First-principles data

According to r²SCAN, Ge₂SnS₂Te (space group P3m1, #156) has a ρ_calc of 5.033 g/cm^3, a mean nearest-neighbour distance of 2.680 Å, a unit-cell parameter a of 4.001 Å, a c-axis lattice parameter of 10.84 Å and an average Ge-site bond length (6 nearest neighbors) of 2.895 Å.
According to r²SCAN, ZrMo2N3 (space group R32) has a calculated band gap of 0.00 eV.